First-principles data

compound  symmetry  system  method  remark  formation energy [eV atom⁻¹]
monoclinic Nb2ZrVB3  Cm  -  GGA-PBEsol  -  -0.39
CuTa2O6  P-1  -  GGA-PBEsol  not the ground state  -2.30
tetragonal Mn8In  I4/mmm  -  WC  doubtful: it includes the strain energy of another functional's geometry  0.12
TiVSn2S8  P2/m  sheet, 1 layer  HSE06+D3(BJ)  doubtful: it includes the strain energy of another functional's geometry  -0.78